DFT results

Calculations on gaseous Ru(acac)3 (name: tris(acetylacetonato)ruthenium) with ωB97X-D3(BJ) yield a min. Ru-O distance (centre to ligand) of 1.995 Å, a longest centre–ligand distance r<sub>max</sub>(Ru–O) of 2.023 Å, a smallest ∠(O–Ru–O) of 87 deg and a maximum bond angle θ(O-Ru-O) of 178 deg.